Calculated properties

According to r²SCAN molecular dynamics, one impact of a neutral 75 eV Ar atom on Si(100)-(2×1), with one Br on each dimer atom (incident along the normal, aimed at a point 0.1 Å from the highest atom, which is Br, on a line that passes 0.10 Å from Br 2.1 Å above the top and 0.70 Å from Si at the top, slab at 0 K, depths below the host's highest atom, negative above it) (remark: one trajectory, not a mean) has a distance between the projectile and the closest atom at time 25 fs of 2.46 angstrom, a distance between the projectile and the closest atom at time 33.2 fs of 3.83 angstrom and a distance between the projectile and the closest atom at time 42.1 fs of 4.12 angstrom.
According to r²SCAN molecular dynamics, one impact of a neutral 15 eV He atom on clean W(100) (incident at 90° to the surface plane, undeflected path 1.86 Å from one W and 1.91 Å from a second, both in the topmost layer, target temperature 0 K, depth increasing inward from the highest host atom) (remark: one trajectory, not a mean) has a distance between the projectile and the closest atom at time 16.6 fs of 1.30 angstrom, a distance between the projectile and the closest atom at time 20.2 fs of 1.47 angstrom, a distance between the projectile and the closest atom at time 23 fs of 1.17 angstrom, a distance between the projectile and the closest atom at time 51.5 fs of 1.44 angstrom, a distance between the projectile and the closest atom at time 115.7 fs of 1.65 angstrom and a distance between the projectile and the closest atom at time 178.3 fs of 1.57 angstrom.
According to r²SCAN molecular dynamics, one impact of a neutral 50 eV Ar atom on pristine (-111) facet of m-HfO2 (incidence angle 55° to the normal, impact parameters 1.49 Å (O, 0.6 Å below the top) and 0.70 Å (Hf, 0.9 Å below the top), 0 K, depth zero at the highest host atom, positive inward, negative outward) (remark: one trajectory, not a mean) has a distance between the projectile and the closest atom at time 105.8 fs of 3.62 angstrom.